{"formula": "non-crystalline SiO2 bearing 4.1 surface OH groups per nm²", "case": "reaction O-H* + O-SiHMe(OEt)* → (O)2SiHMe* + EtOH (later ligand exchange; following O-H* + SiHMe(OEt)2 → O-SiHMe(OEt)* + EtOH; the grafted Si is bonded to one O of the surface), 1.45 nm² supercell", "xc": "HSE06-D3(BJ)//r2SCAN+rVV10", "remark": "one patch of a glass that a learned potential made; the reference surface relaxed to a lower form", "computed gap of the thin slab with its surface states (before the step) [eV]": 7.27, "highest occupied level of the slab (before the step, relative to vacuum) [eV]": -8.64, "lowest unoccupied level of the slab (before the step, relative to vacuum) [eV]": -1.37, "computed gap of the thin slab with its surface states (at the transition state) [eV]": 6.63, "computed gap of the thin slab with its surface states (after the step, with any gaseous product gone) [eV]": 7.28, "highest occupied level of the slab (after the step, with any gaseous product gone, relative to vacuum) [eV]": -8.87}